Calculated properties

WCl₅ adsorbed on Ge(100)-(2×1) with one OH and one H per dimer, all OH on the same side of the row (intact molecule, surface coverage 0.78 nm^-2) was studied in r2SCAN+rVV10 (remark: a bond of the surface opens), where its shortest W-O bond length between adsorbate and surface equals 1.82 Å, its shortest donor-H-to-acceptor distance in O-H···Cl hydrogen bonds from the surface equals 2.13 Å and its largest Δr(W–Cl) upon adsorption equals 0.248 Å.